First-principles data

According to r2SCAN, Ca$_2$Rh$_4$IrB$_4$ [Fmmm] has a plasma frequency of 3.51 eV, a rms Fermi velocity of 4.10 ×10⁵ m/s, a resistivity times mean free path of 19.3 ×10⁻¹⁶ Ω m², a lowest plasma frequency of 2.93 eV, a highest plasma frequency of 3.99 eV and a resistivity times mean free path along best axis of 16.2 ×10⁻¹⁶ Ω m².
At the r2SCAN level, Mn$_3$Ge$_2$ [R-3m] shows a mean Bader charge (Mn) of 0.35 e and a mean Bader charge (Ge) of -0.52 e.
According to r²SCAN with spin–orbit coupling, Pb$_3$Zr$_2$TiO$_9$ [Cm] has a r2SCAN gap with the coupling of 2.91 eV.
At the r²SCAN+rVV10 level, orthorhombic SiAs2 [Pbam] shows a shear modulus of 17.6 GPa, a Young's modulus of 43.3 GPa, a Poisson ratio of 0.23, a density of 4.23 g/cm³, a hydrostatic bulk modulus of 20.6 GPa and a universal anisotropy index of 4.2. Experiment gives it a density of 4.3 g/cm³.
At the r²SCAN+rVV10 level, Fe(C$_3$H$_6$O)$_2$(SCN)$_2$ [P-1] shows a Curie Weiss temperature of 55 K.
At the r²SCAN shifted to the HSE06 gap level, Sr$_6$YAl(BO$_3$)$_6$ [R-3] shows an onset of direct absorption at 1 per μm of 7.39 eV, a theoretical onset above band gap of 0.57 eV, an onset of direct absorption at 10 per μm of 7.57 eV, a direct absorption at 589 nm of 0.00 per μm and an efficiency of an ideal solar cell 0.5 μm thick by direct absorption of 0.0 %.
At the r2SCAN level, PdGa$_2$ [Cmce] shows an interband ε2 (0.5 eV) of 89, an interband ε2 (0.75 eV) of 55, an interband ε2 (1 eV) of 34, an interband ε2 (1.25 eV) of 26, an interband ε2 (1.5 eV) of 19 and an interband ε2 (2 eV) of 12.
According to r²SCAN+U+rVV10, NiMnI$_4$ [R-3m] has a mean spins with what they induce (Ni) of 2 μB and a mean spins with what they induce (Mn) of 5 μB.
At the r2SCAN level, LiBi$_3$O$_4$Br$_2$ [Amm2] shows an electron density of states mass of 0.93 m_e, an effective density of conduction states at 300 K of 2.3e+19 per cm³, a distance to the next conduction band of 0.52 eV, a hole mass of 1.8 m_e, a hole density of states mass of 3.1 m_e and an effective density of valence states at 300 K of 1.4e+20 per cm³.
According to r2SCAN, YTiNi [P4/nmm] has an electrons per atom (filled shells, Y 4d) of 2.2, a band centre from the Fermi level (filled shells, Y 4d) of -1.42 eV, an electrons per atom (filled shells, Ti 3d) of 2.9, a band centre from the Fermi level (filled shells, Ti 3d) of -1.61 eV, an electrons per atom (filled shells, Ni 3d) of 8.8 and a band centre from the Fermi level (filled shells, Ni 3d) of -2.37 eV.
At the r2SCAN level, ScTaO4 [P21/c] shows an elastic constant (C46) of -51.7 GPa.
At the r²SCAN+rVV10 level, Rb$_3$U$_2$NpS$_6$ [C2/m] shows an electrons per atom (filled shells, Np 5f) of 4.1, a band centre from the Fermi level (filled shells, Np 5f) of -1.35 eV, an electrons per atom (filled shells, S 3p) of 4.7 and a band centre from the Fermi level (filled shells, S 3p) of -3.86 eV.